First-principles data

At the r2SCAN level, BiNa2SbO4 (#5) shows a directionally averaged hole effective mass (harmonic mean) of 1.108 mₑ.
According to r2SCAN+rVV10, PtSn2HfS8 (#156) ((0001) in-plane biaxial strain of +1.2%) has a median ħω of optical transitions of 4.683 eV, a ΔE vs. the undeformed cell of 3.430 meV/atom and a direction-averaged in-plane stress σip (positive for tension) of 2.118 GPa.
At the PBEsol level, Pt3Mn4 (R3) (remark: not the ground state; doubtful: the cells may be in different spin or electronic states, so their differences needn't come from the stated change) shows a cell length a of 7.178 Å, a cell parameter along the c axis of 6.670 Å, a ρ_calc of 13.48 g/cc, an average nearest-neighbor distance of 2.663 Å, a shortest Pt–neighbor distance in the first coordination shell of 2.652 Å and a longest Pt bond length in the first coordination shell of 2.787 Å.
At the PBEsol level, Be3HgS4 (P-43m) shows a static εr of 9.8.